According to MACE-MPA-0 (machine-learned potential), Pb2ZrSnO6 in R3m (remark: without LO-TO splitting) has a highest zone-center phonon of 718 cm-1.

According to DFT (PBEsol), Ti2Nb2MoN5 in Cm has a calculated band gap of 0.00 eV.

At the GFN1-xTB (tight binding) level, HfZr3S8 in I-42m (under 1 GPa) shows a hole mass (harmonic mean over directions) of 0.987 m_e.

According to DFT (LDA), InGaO2 in P-6m2 (remark: doubtful: it includes the strain energy of another functional's geometry) has a formation energy of -1.44 eV/atom.

According to PBE+D3(BJ), Bi2SSeTe in R3m has a density of 7.542 g/cm³, a mean distance to the nearest neighbour of 2.893 Å, a lattice constant a of 4.186 Å and a lattice constant c of 28.58 Å.

According to PBE+D3(BJ)-ATM, KSrCO3F in P-6m2 ([0001] axis strained uniaxially by +4.5%) has a static dielectric constant of 10.9.

According to WC, LaCuO3 in Pm-3m (started as Pm-3m) (remark: doubtful: it includes the strain energy of another functional's geometry) has an energy relative to the R-3c structure of 18.30 meV/atom.

According to DFT (r2SCAN), Pb2SSe in P4/nmm has a volume of 28.1 Å³/atom.